Simulation summary

amorphous In-Ga-O with In:Ga = 1:5, O atom (bonded to 3 Ga at 1.87 to 2.27 Å), defect-free, quenched sample 7 / r2SCAN with semicore states (remark: such values missed their lab check; a learned potential made the glass) / quadrupole coupling C_Q of ¹⁷O: 5.82 MHz
Mo at the Σ11 (113)[1-10] symmetric tilt grain boundary in fcc Rh, 1.19 solute atoms per nm² / GGA-PBEsol (remark: the same calculation in r2SCAN missed its lab check; the solute's site lies off the boundary plane) / segregation energy from its most stable site in bulk Rh (negative if bound) (most stable site): -0.01 eV